First-principles data

When a free-standing 0.71 nm thick (111) film of Ag (space group Fm-3m, #225) (3 layers of atoms, upper face decorated with ordered chlorine adatoms at an areal density of 6.9 nm⁻²) is calculated with r2SCAN, the adsorption height of Cl relative to the highest film atom is 1.93 Å and the d_min(Cl_ads–Ag) is 2.51 Å.